Computed values

* orthorhombic Al2Ga2SbAs3 (Cmm2, No. 35): MACE-MPA-0+D3(BJ) (machine-learned potential) formation enthalpy -0.3 eV/atom
* monoclinic PtPd2NiSi4 (Pm, No. 6): PBEsol formation enthalpy -0.6 eV/atom